Simulation summary

1. Ta (110)/GeO2 (101) (rutile type) stack: r2SCAN+rVV10 spacing 1.53 Å
2. Pb/H-terminated diamond (110) metal-semiconductor junction: r2SCAN with HSE06 band edges (remark: this method failed its lab check) electron barrier 4.90 eV, hole barrier 0.40 eV
3. Pm-3n V3Si(111) on P63/mmc Hf(0001): r2SCAN+rVV10 work of separation 4.33 J/m², shortest distance across 2.60 Å, contact potential -0.53 eV
4. orthorhombic SrRuO3 (100) deposited on cubic Cu3VS4 (110): r2SCAN+rVV10 (remark: this method failed a lab check: work of separation) work of separation 1.13 J/m²